Relaxed structures from a DFT study of the gas-phase protolysis Ti(OH)3Br + H2O → Ti(OH)4 + HBr

They can include metastable forms and fragments. Learned potentials proposed many of the starting structures.

The reactants' complex (1 Br, 5 H, 4 O and 1 Ti atoms, singlet), relaxed in ωB97X-D3(BJ):
11
pbc="F F F"
Ti 0.383 -0.336 0.051
Br -0.711 -1.99 -1.347
O 1.712 -1.288 0.756
H 2.623 -1.408 0.469
O -0.533 0.162 1.549
H -0.244 -0.16 2.411
O 1.285 0.926 -0.853
H 0.837 1.711 -1.19
O -1.458 0.979 -0.718
H -1.97 0.357 -1.257
H -1.926 1.046 0.129
